compound	space group	system	functional	result
C15 HfW2	Fd-3m	(100) surface	r2SCAN meta-GGA	γ_surf 3.48 J/m^2
D023 MnPd3	I4/mmm	-	r2SCAN meta-GGA	D_calc 10.46 g/cm^3; E_compound − E_competing phases -4 meV atom⁻¹; energy of cohesion 4.25 eV per atom; DOS at EF 0.77 per eV per atom
SnNbO4	Cm	-	r2SCAN meta-GGA	self-trapped hole level depth 1.53 eV; self-trapping energy for holes 0.74 eV
ErAu3	Pmmn	-	r2SCAN meta-GGA	compression modulus 121 GPa